{"compound": "(001)-oriented ferroelectric BaTiO3 film (P4mm) sandwiched between short-circuited ruthenium-terminated RuAl(001) electrodes", "system": "16 cation planes thick, ending in TiO2 below and BaO above, CsCl-type RuAl strained to fit the film, abrupt single-domain model, polarized toward the top interface", "method": "LDA on r²SCAN+rVV10 geometries", "remark": "not checked against measurements; the electrode is strained by up to 5.9%; carriers spilled into the film in r2SCAN+rVV10, so barriers and fields reflect a pinned band edge, not the interface", "out-of-plane electric field in the film (negative if it opposes the polarization) [MV/cm]": -2.0}
{"compound": "one Zr atom on free-standing graphene with a divacancy", "method": "rev-vdW-DF2 on r²SCAN+rVV10 geometries", "remark": "not checked against measurements; leaving the opening costs more", "barrier to pass through the sheet from where it lands [eV]": 2.35}
{"compound": "hydrogenated a-C containing 36 atom % H (C96H54 supercell)", "system": "one H2O molecule, at rest in the lowest-energy site of one cell, centered 2.15 Å from the nearest atom of the pristine glass, shortest contact H–C 2.06 Å", "method": "r²SCAN+rVV10", "remark": "the glass is a bond-switching model; for the intact gas, which may also react with the glass", "harmonic wavenumber of the guest with the glass held still (highest mode) [cm-1]": 3670, "harmonic wavenumber of the guest with the glass held still (2nd highest mode) [cm-1]": 3570, "harmonic wavenumber of the guest with the glass held still (3rd highest mode) [cm-1]": 1620, "harmonic wavenumber of the guest with the glass held still (4th highest mode) [cm-1]": 470, "harmonic wavenumber of the guest with the glass held still (5th highest mode) [cm-1]": 390, "harmonic wavenumber of the guest with the glass held still (6th highest mode) [cm-1]": 260}
{"compound": "gas-phase reaction InCl2(OH) → InCl2 + OH", "method": "ωB97M(2)//PBE0-D3(BJ)", "remark": "not checked against measurements", "bond dissociation enthalpy at 298 K [kJ/mol]": 348.8}
{"compound": "unsupported (001) thin film of brookite-phase TiO2 with 6 cation layers", "system": "orientation given for a 9.2 × 5.4 × 5.1 Å bulk cell, excess oxygen bound as peroxide, 2 O per 50 Å² cell on each surface", "method": "r²SCAN on r²SCAN+rVV10 geometries", "remark": "not checked against measurements; these methods wrongly put other TiO2 phases below rutile", "energy relative to the bulk rutile (P42/mnm) phase and free O2 at 0 K [meV per cation]": 357.7, "energy of the crystal that it was cut from relative to the bulk rutile (P42/mnm) phase [meV per cation]": -28.7}
{"compound": "Si(100)-(2×1), with one OH and one H on each dimer, and every OH on the same side of the row", "system": "band of the bend of OH bonded to Si (mixed with the rock of CH3 bonded to N; one mode per cell) at the reacting site after the step O-H* + Hf(NEtMe)4 → O-Hf(NEtMe)3* + HNEtMe, 1.2 nm² cell", "method": "r²SCAN+rVV10", "remark": "the product may have lower forms", "share of the named motion in the band [%]": 66}
{"compound": "β-Si3N4(0001) with mixed OH/NH termination (6.0 and 6.0 groups per nm², respectively)", "system": "reaction O-H* + HfI4 → O-HfI3* + HI, slab cell with a surface area of 1.50 nm²", "method": "r²SCAN+rVV10", "remark": "this method missed its lab check on barriers; a lower path may exist; includes a surface proton's move; the slab has a lower form", "activation barrier (from the adsorbed state) [eV]": 1.70}
{"compound": "gaseous WO2I2", "system": "name: diiododioxotungsten", "method": "binary-encounter-Bethe (BEB) theory on Hartree-Fock orbitals with an ωB97M-V threshold", "remark": "not checked against measurements; Hartree-Fock's electronic state may differ from DFT's", "total electron-impact ionization cross section at 100 eV [Å²]": 14.5, "total electron-impact ionization cross section at 200 eV [Å²]": 11.4, "total electron-impact ionization cross section at 500 eV [Å²]": 6.66, "total electron-impact ionization cross section at 1000 eV [Å²]": 4.04}
{"compound": "free-standing ZrO2 slab (parent phase: tetragonal P42/nmc, orientation: (101), cation layers: 5)", "system": "Miller indices referred to a 3.6 × 3.6 × 5.2 Å cell, 2 H2O adsorbed per 45 Å² surface cell on each side", "method": "PBEsol on r²SCAN+rVV10 geometries", "remark": "not checked against measurements", "energy relative to the bulk monoclinic (P21/c) phase and free H2O at 0 K [meV per cation]": 162.8, "energy of the crystal that it was cut from relative to the bulk monoclinic (P21/c) phase [meV per cation]": 78.7}
{"compound": "HfO4Zr", "space_group": "Pc, monoclinic", "system": "copper incorporated on the hafnium sublattice (CuHf), polar orthorhombic phase, Hf and Zr in alternate (001) planes, charge 0, spin 3/2, about C1 symmetry, nucleus: Cu with 6 O at 1.96 to 2.17 Å, part of the defect and with the most spin", "method": "HSE06", "remark": "not checked against measurements; a lower, rearranged state exists", "quadrupole coupling eQVzz/h of ⁶³Cu [MHz]": -8.98, "field-gradient asymmetry η": 0.65}
{"compound": "GaInO4Zn", "space_group": "P2/m, monoclinic", "system": "defect pair of an oxygen vacancy and aluminum incorporated on the gallium sublattice (VO–AlGa), ordered cation arrangement, at the O site with 1 Ga and 3 In nearest neighbours, mean distance 2.15 Å, net magnetization 1 μB in charge state +1 and 0 μB in charge state 0, metastable structure in charge state 0", "method": "HISS + one-dimensional multiphonon theory with HSE06 coupling", "remark": "one charge is never the lowest (negative U); the pair isn't bound at some charges; near or past the s-wave limit, so it only shows fast capture; such values missed their lab check badly, and real capture can be far faster", "direct multiphonon capture cross-section at 300 K (electron capture at charge +1) [cm²]": 8.2e-13}
{"compound": "bare wurtzite ZnO(10-10)", "system": "ordered monolayer of the thiol C12H26S (R-SH → RS* + H*, R = dodecyl, H* on a surface anion)", "method": "r²SCAN+rVV10 on rev-vdW-DF2 geometries", "remark": "this kind of calculation missed its lab check", "packing density with the lowest energy per molecule (out of 2.98, 3.98 and 4.47) [molecules/nm²]": 2.98}
{"compound": "SiO on Ru(10-15)", "method": "rev-vdW-DF2", "zero-point energy change on adsorption [eV]": 0.05, "net Bader charge on the adsorbate [e]": -0.07, "work function change on adsorption (one adsorbate per 1.35 nm²) [eV]": 0.09, "highest harmonic wavenumber of the adsorbate [cm-1]": 775}
{"compound": "an adlayer of CN on Al-terminated γ-TiAl(110)", "system": "1.37 nm² cell", "method": "r²SCAN+rVV10//rev-vdW-DF2", "remark": "not checked against measurements; the slab's lower magnetic state isn't used", "mean formation energy per adsorbate (0.7 per nm², against CH4(g), NH3(g) and H2(g)) [eV]": 1.69, "mean formation energy per adsorbate (2.9 per nm², against CH4(g), NH3(g) and H2(g)) [eV]": 1.51}
{"compound": "orthorhombic O3PbZr", "system": "hydrogen incorporated on the oxygen sublattice (HO), Wyckoff site 4g with 2 Zr and 1 Pb neighbors at an average distance of 2.21 Å", "method": "HSE06", "distance from the H atom to its nearest neighbour, Zr (charge +1) [Å]": 2.23, "displacement of the H atom from the lattice site (charge +1) [Å]": 0.01, "distance from the H atom to its nearest neighbour, Zr (charge -1) [Å]": 2.17, "displacement of the H atom from the lattice site (charge -1) [Å]": 1.15}
{"compound": "the reaction HCl* → Cl* + H* on Si-terminated CoSi2(111) precovered with 16.1 Si per nm²", "system": "1.12 nm² cell", "method": "rev-vdW-DF2", "remark": "this method missed its lab check on clean surfaces' barriers", "activation barrier from the adsorbed reactant [eV]": 0.26, "reverse activation barrier from the separately adsorbed products [eV]": 1.71, "energy of the transition state relative to the gas-phase reactant [eV]": 0.06, "energy of the transition state less that on the clean surface, both relative to the gas [eV]": 0.06}
{"compound": "gas-phase dissociation nOctSH → CH2CH2CH2CH2CH2CH2SH + C2H5", "system": "parent molecule: 1-octanethiol", "method": "r²SCAN-D4//ωB97X-D3(BJ)", "remark": "not checked against measurements", "bond dissociation energy at 0 K [eV]": 3.32}
{"compound": "gaseous SeCl(OiPr)⁺", "system": "doublet, cation of: chloro(isopropoxo)selenium", "method": "ωB97X-D3(BJ)", "remark": "the ion is at best metastable", "Hirshfeld charge on the Se atom [e]": 0.64, "Hirshfeld charge on the Cl atom [e]": 0.12, "Hirshfeld charge on the isopropoxo ligand [e]": 0.24, "Hirshfeld spin population on the Se atom": 0.63, "Hirshfeld spin population on the Cl atom": 0.12, "Hirshfeld spin population on the isopropoxo ligand": 0.25}
{"compound": "Σ17 (530)[001] symmetric tilt grain boundary in CsCl-type NiAl", "method": "LAK + Landauer transport", "remark": "the same calculation in r2SCAN missed its lab check on pure metals' clean boundaries", "specific resistance [fΩ m²]": 0.859, "mean electron reflection probability [%]": 46.7, "Landauer conductance per area [×10¹⁵ S/m²]": 0.5436}
{"compound": "gaseous Sr(O2CH)2", "system": "name: bis(formato)strontium", "method": "ωB97M-V without VV10//ωB97X-D3(BJ)", "dipole moment [D]": 0.05}
{"compound": "a-InZnO (In:Zn = 1:1)", "system": "Zn atom (bonded to 4 O; 2.69 Å from the defect) at interstitial H (charge -1; as a hydroxyl; nearest metals In at 2.6 Å, Zn at 2.6 Å, In at 2.6 Å, Zn at 2.7 Å and In at 2.9 Å)", "method": "r2SCAN", "remark": "such values missed their lab check; a learned potential made the glass; it may ionize in a larger cell; metals trap two of the electrons, and in HSE06 such forms are almost never as stable as charge +1", "quadrupole coupling C_Q of ⁶⁷Zn [MHz]": 23.8, "field-gradient asymmetry η": 0.47}
{"compound": "amorphous In-Ga-Zn-O (In:Ga:Zn = 1:3:2)", "system": "Ga atom (bonded to 4 O; 3.47 Å from the defect) at an O vacancy (charge 0; the missing O was bonded to 3 Ga; nearest metals Ga at 1.4 Å, Ga at 1.7 Å, Ga at 2.1 Å, Ga at 3.5 Å and Ga at 3.5 Å)", "method": "LAK on r²SCAN geometries", "remark": "such values missed their lab check; a learned potential made the glass", "quadrupole coupling C_Q of ⁷¹Ga [MHz]": -7.6}
{"compound": "o-HfO2 (Pca2₁, polar)", "system": "(111) film, +2% biaxial strain, single domain, axis 1 = long axis, axis 3 ∥ P (fluorite reference)", "method": "r2SCAN", "remark": "not checked against measurements", "piezoelectric constant e33 [C/m²]": -1.45, "piezoelectric constant e31 [C/m²]": -3.01, "piezoelectric constant e32 [C/m²]": -1.75, "piezoelectric constant e15 [C/m²]": -0.54, "piezoelectric constant e24 [C/m²]": 0.59}
{"compound": "gaseous Mn(CO)5", "system": "name: pentacarbonylmanganese", "method": "ωB97M-V//ωB97X-D3(BJ)", "remark": "not checked against measurements; the double hybrid and the other functionals disagree", "vertical electron affinity [eV]": 1.76, "adiabatic electron affinity [eV]": 2.24, "anion vertical detachment energy [eV]": 2.92}